Computed values

HgZnSe2 (P63mc)
functional: HSE06 hybrid DFT
remark: doubtful: it includes the strain energy of another functional's geometry
formation energy from the elements: -0.56 eV per atom